Pt(MeCp)Me3 adsorbed on aminated monoclinic HfO2(001), with 3.8 bridging NH2 and 3.8 bridging OH per nm², coverage 0.95 per nm², intact by r2SCAN+rVV10 (remark: the surface is metastable, as it has a lower form) -> shortest non-bonded adsorbate H to surface Hf distance 3.02 Å, maximum change in Pt–C bond length upon adsorption 0.040 Å